Simulation summary

Formula & Symmetry & System & Method & Remark & Result \\
\hline
orthorhombic ordered K$_{2}$CuP$_{0.5}$Sb$_{0.5}$ & Amm2, orthorhombic & Ba substituting for K (site 1 of 2), site fraction 1/16 & DFT (r2SCAN) & - & calculated widest gap in the density of states around E$_{F}$ 1.247 eV; calculated HOMO-LUMO gap 0.000 eV \\
orthorhombic barium copper silicide BaCu$_{2}$Si(100) slab & Pmmn, orthorhombic & 6.2 Å thin film & DFT-PBEsol & - & density of states N(E) averaged over approximately E$_{F}$ ± 0.2 eV 0.584 states/eV per atom \\
orthorhombic Au-Cu-In compound AuCu$_{3}$In(001) slab & Imma, orthorhombic & 6.4 Å thin film & optPBE-vdW & - & work function Φ 4.32 eV \\
BaInTaO5 & - & (110) film, about 11 Å thick (on the ordered crystal's own axes) & hybrid DFT (HSE06) & - & electron affinity (EA) 2.21 eV \\
tetragonal Fe-Co-Pd-Ni compound Fe$_{4}$CoPdNi$_{2}$ & I4mm, tetragonal & - & DFT (LDA) & doubtful: it includes the strain energy of another functional's geometry & ΔH$_{f}$ 0.02 eV per atom \\
orthorhombic cesium lanthanum cadmium telluride CsLaCdTe$_{3}$ & Cmcm, orthorhombic & - & B1WC & - & calculated widest gap in the density of states around E$_{F}$ 2.572 eV; calculated HOMO-LUMO gap 2.572 eV \\
monoclinic GeO$_{8}$Ti$_{3}$ & P2, monoclinic & neutral missing O atom (site 3 of 4), vs. pure elements, 24 atoms/cell & SevenNet-l3i5 (machine-learned potential) & - & formation energy 3.67 eV \\
tetragonal ordered AgCl$_{0.75}$Br$_{0.25}$ & I$\bar{4}$2m, tetragonal & S substituting for Cl (site 2 of 2), site fraction 1/12 & DFT (r2SCAN) & doubtful & net spin magnetisation per cell 0.333 μB; largest local magnetic moment (spin contribution) 0.099 μB \\
orthorhombic ordered In$_{0.125}$Ga$_{0.875}$P & Amm2, orthorhombic & neutral missing P atom (site 3 of 4), vs. pure elements, 32 atoms/cell & MS1 & doubtful: it includes the strain energy of another functional's geometry & formation energy 3.72 eV \\
monoclinic tantalum molybdenum carbide Ta$_{2}$Mo$_{2}$C$_{3}$(001) slab & C2/m, monoclinic & 15.6 Å thin film & hybrid DFT (HSE06) & - & work function Φ 3.89 eV \\
orthorhombic barium cadmium sulfide BaCdS$_{2}$ & Pnma, orthorhombic & Au substituting for Cd, site fraction 1/8 & DFT-PBEsol & - & cell length a 7.056 angstrom; b 4.185 angstrom; c 13.77 angstrom; ⟨d$_{NN}$⟩ (dopant site, 5-fold coordination) 2.708 angstrom; change in average atomic volume -0.947 % \\
orthorhombic nickel cyanamide & Cmcm, orthorhombic & - & DFT-PBEsol & - & cell length a 3.070 angstrom; b 5.263 angstrom; c 9.193 angstrom \\
monoclinic mercury thallium lead bromide HgTl$_{2}$PbBr$_{4}$ & C2/m, monoclinic & - & SevenNet-l3i5 (machine-learned potential) & doubtful: it relaxed to a cell whose proportions differ from the given one's by over 8% & bulk modulus K 5 GPa \\
orthorhombic Bi$_{3}$Ga$_{5}$InSb$_{3}$ & Pmm2, orthorhombic & - & DFT (r2SCAN) & - & ΔH$_{f}$ -0.12 eV per atom \\
TaTi2NbAl4 & I4/mmm & - & r2SCAN+SOC & - & density of states N(E) averaged over approximately E$_{F}$ ± 0.4 eV 0.618 states/eV per atom \\
HfZrNb4Mo2B8 & P2/m & - & SevenNet-l3i5 (machine-learned potential) & - & mean atomic volume 12.7 A^3/atom \\